First-principles data

Compound & Symmetry & Case & Method & Remark & Result \\
\hline
Ge2W & I4/mmm, no. 139 & neutral H interstitial, 27-atom cell & GGA-PBE & - & DOS near E_F (about ±0.4 eV) 0.248 states/eV per atom \\
H4Li4Rh & I4/m, no. 87 & N substituting for H, 1 in 16 & GGA-PBEsol & - & DOS near E_F (about ±0.4 eV) 0.135 states/eV per atom \\
ordered Sn0.25Ge0.75 & P3m1, no. 156 & Sb substituting for Ge (next to 1 Ge and 3 Sn), 1 in 27 & PBE+D3(BJ) & - & DOS near E_F (about ±0.4 eV) 0.151 states/eV per atom \\
CGe5Si3Sn3 & P3m1, no. 156 & Al substituting for Ge (site 5 of 5), 20% Al & LDA & - & DOS near E_F (about ±0.4 eV) 0.173 states/eV per atom \\
ordered Hf0.6Ti0.4N & R-3m, no. 166 & neutral N vacancy (site 1 of 3), 40-atom cell & r2SCAN+SOC & - & DOS near E_F (about ±0.4 eV) 0.366 states/eV per atom \\
AsGa7Sb6 & Cm, no. 8 & P substituting for Sb (site 3 of 6), 1 in 18 & r²SCAN & doubtful & DOS near E_F (about ±0.4 eV) 0.022 states/eV per atom \\
hexagonal NW & P-6m2, no. 187 & O substituting for N, under +0.8% of biaxial strain in the (0001) plane, 25% O & GGA-PBEsol & - & DOS near E_F (about ±0.4 eV) 0.472 states/eV per atom \\
ordered W0.5Mo0.5Al5 & P312, no. 149 & - & LAK & - & DOS near E_F (about ±0.4 eV) 0.176 states/eV per atom \\
Ge2MoSi4W2 & Fmm2, no. 42 & neutral Ge vacancy, 27-atom cell & GGA-PBEsol & - & DOS near E_F (about ±0.4 eV) 0.371 states/eV per atom \\
beta-Nb2N & P-31m & - & GGA-PBE & - & DOS near E_F (about ±0.4 eV) 0.429 states/eV per atom \\
LaTe & I4/mmm & - & r2SCAN+D3(BJ)-ATM & - & DOS near E_F (about ±0.4 eV) 0.645 states/eV per atom \\
ordered IrAl0.5Ga0.5 & P4/mmm, no. 123 & - & GGA-PBEsol & - & DOS near E_F (about ±0.4 eV) 0.282 states/eV per atom; maximum phonon frequency at Γ (simulation cell) 320.2 cm-1 \\
ordered PtS0.5Se1.5 & Pm, no. 6 & - & rev-vdW-DF2 & - & DOS near E_F (about ±0.4 eV) 0.232 states/eV per atom \\
tetragonal WSi2 & I4/mmm & Sn substituting for Si, 1 in 18 & rSCAN & - & DOS near E_F (about ±0.4 eV) 0.114 states/eV per atom \\
ordered TaW0.5Mo0.5S4 & Pmm2, no. 25 & neutral Ta self-interstitial, 24-atom cell & PBE+D3(BJ) & - & DOS near E_F (about ±0.4 eV) 0.229 states/eV per atom \\
SnSi3 & R-3m & - & LAK & - & DOS near E_F (about ±0.4 eV) 0.039 states/eV per atom \\